Simulation summary

## Fe6Ni3SiGe2 in Imm2
MS1 results
magnetization M: 1.31 μB per atom

## Fe2CaSi2 in Fmmm
PBEsol+SOC results
magnetization M: 0.56 μB per atom

## CuBrCl in P2/m
HSE06+D3(BJ) results
magnetization M: 0.33 μB per atom

## CuSiO3 in Pmma, (001) in-plane biaxial strain of +1%, no out-of-plane cell relaxation
r2SCAN-L results
remark: not the ground state
magnetization M: 0.20 μB per atom

## CoFe2 in Fd-3m
hybrid DFT (HSE06) results
magnetization M: 2.56 μB per atom

## Mn2PrGe2 in I4/mmm
hybrid DFT (HSE06) results
magnetization M: 1.94 μB per atom
observed: saturation moment per atom = 0.78 μB (ThCr2Si2 type, powder, 4.2 K, at 20 kOe, Faraday method)

## FeYSr2O6 in Fm-3m
hybrid DFT (HSE06) results
remark: not the ground state
magnetization M: 0.30 μB per atom

## AlCuCo2 in Fmmm
WC results
magnetization M: 0.53 μB per atom

## TaRuCoMg in F-43m, on the lattice of TaRuCoZn
DFT (r2SCAN) results
magnetization M: 0.00 μB per atom

## CoNbSi in F-43m, keeping the VCoSi lattice
DFT (PBEsol) results
magnetization M: 0.00 μB per atom

## NbMnRuIr in F-43m
DFT (PBEsol) results
magnetization M: 1.18 μB per atom

## Pt6VTa in Cmmm, +1.6% equibiaxial strain in (001)
HSE12s results
magnetization M: 0.23 μB per atom